[r2SCAN+rVV10] Cu2O(100) with 5.6 bridging OH/nm² (model of native copper oxide), reaction C5H7O2* + H2O → Hacac + OH* at a full inhibitor layer of acetylacetone (enol) (bound by Hacac + OH* → C5H7O2* + H2O; 2.8 per nm²), slab cell with a surface area of 1.43 nm²: r(O–Cu) for the bond formed, product structure = 1.85 Å